DFT results

- diamond cubic Si, interstitial carbon (Cᵢ), charge +1, 1 unpaired electron: HSE06 (remark: from a small supercell, whose images affect the defect strongly) dNN(C–Si) 1.76 Å, k_stretch(C–Si) for the nearest Si 21.4 eV/Å², carbon–silicon separation for the 2nd to 3rd closest neighbouring silicon atoms 1.85 Å, bond-stretching force constant between carbon and each of its 2nd to 3rd closest silicon atoms 12.9 eV/Å²